Within MS1, Ag substituting for Mg in Mg4LaY (F-43m) (1 in 32) is found to have an energy of substitution of -0.56 eV.
Within SCAN, Sc substituting for Nb (3-fold site) in Ba5Nb4O15 (P-3m1) (1 in 4) (remark: doubtful: it includes the strain energy of another functional's geometry) is found to have an energy of substitution of 3.58 eV.